Simulation summary

* ScB7N8 (Cm, No. 8): PBE+D3(BJ) mean Sc-site bond distance (CN = 3) 2.001 Å
* ordered ScSbSe1.5Te1.5 (Cm, No. 8): PBE+D3(BJ) mean Sc-site bond distance (CN = 3) 2.770 Å
* ScB3N4 (C2/m, No. 12): r²SCAN+D3(BJ) mean Sc-site bond distance (CN = 3) 2.133 Å